DFT results

Q: What does r²SCAN+rVV10 give for TiP2O6F2 (space group P-3)?
A: The shear modulus is 27.7 GPa, the Young's modulus is 63.9 GPa, the Poisson ratio is 0.16, the density is 2.89 g/cm³, the hydrostatic bulk modulus is 28.4 GPa and the universal anisotropy index is 3.7.

Q: What does r2SCAN give for ScTiCu4Al2 (space group I41/amd)?
A: The field gradient Vzz (Sc) is 0.18 ×10²¹ V/m², the field gradient's asymmetry (Sc) is 0.00, the quadrupole coupling size (Sc) is 0.956 MHz, the highest NQR line (Sc) is 0.205 MHz, the field gradient Vzz (Ti) is -0.18 ×10²¹ V/m² and the field gradient's asymmetry (Ti) is 0.00.

Q: What does r²SCAN+rVV10 give for Tl3NpSb3S8 (space group R-3m)?
A: The nearest neighbours (Np–S) is 2.70 Å, the nearest neighbours (Sb–S) is 2.75 Å and the nearest neighbours (Tl–S) is 3.16 Å.

Q: What does r2SCAN give for antimony-121 Mössbauer spectra of Y4C2BiSb (space group P-6m2)?
A: The isomer shift against InSb (Sb) is -0.28 mm/s, the quadrupole coupling (Sb) is 13.67 mm/s, the field gradient Vzz (Sb) is -31.2 ×10²¹ V/m² and the field gradient's asymmetry (Sb) is 0.00.

Q: What does r²SCAN+rVV10 give for K4CeY3Te8 (space group R-3m)?
A: The other spins edge below the valence band top is 0.71 eV and the other spins edge above the conduction band bottom is 0.04 eV.

Task: estimate the r²SCAN+rVV10 result for Sr4AuBi2Sb2 (space group C2/m).
Answer: interband ε2 (3 eV) 13 and interband ε2 (5 eV) 5.7

Task: estimate the r²SCAN+U result for CoV(PO4)2 (space group P21/m).
Answer: bulk modulus 62 GPa

Q: What does r2SCAN give for CaBi2O4 (space group Cm)?
A: The nearest neighbours (Bi–O) is 2.07 Å and the nearest neighbours (Ca–O) is 2.27 Å.

Task: estimate the r2SCAN result for Gd2ZnGa3 (space group Cm).
Answer: field gradient Vzz (Zn) 3.00 ×10²¹ V/m², field gradient's asymmetry (Zn) 0.11, quadrupole coupling size (Zn) 8.84 MHz and highest NQR line (Zn) 2.64 MHz

Task: estimate the r2SCAN result for Cr5Ge3 (space group I4/mcm).
Answer: bulk modulus 83 GPa

Task: estimate the r2SCAN result for LaIrAl5 (space group P4/mmm).
Answer: states at the Fermi level per eV per atom of its element (La 5d) 0.36, states at the Fermi level per eV per atom of its element (La 4f) 0.074, states at the Fermi level per eV per atom of its element (Ir 5d) 0.21 and states at the Fermi level per eV per atom of its element (Al 3p) 0.17

Q: What does r²SCAN+rVV10 give for RbMgScSe3 (space group P21/m)?
A: The distance to the next valence band is 0.13 eV.

Task: estimate the HSE06 result for CuInTeO6 (space group P42nm).
Answer: computed band gap 1.98 eV

Q: What does r2SCAN give for Sc8SnS4 (space group I4/m)?
A: The field gradient Vzz (Sn) is 6.39 ×10²¹ V/m², the field gradient's asymmetry (Sn) is 0.00, the field gradient Vzz (S) is 1.22 ×10²¹ V/m², the field gradient's asymmetry (S) is 0.03, the quadrupole coupling size (S) is 2.04 MHz and the highest NQR line (S) is 1.02 MHz.

Task: estimate the r²SCAN+rVV10 result for CaPbBr4 (space group P2/m).
Answer: electron mass within layers 0.53 m_e, electron density of states mass 1.7 m_e, effective density of conduction states at 300 K 5.4e+19 per cm³, distance to the next conduction band 0.78 eV, hole mass 1.3 m_e and hole mass within layers 1.0 m_e

Q: What does r2SCAN give for La3Ga2AlO9 (space group P-3m1)?
A: The hole mass (in the ab plane) is 1.7 m_e and the hole mass (along c) is 1.7 m_e.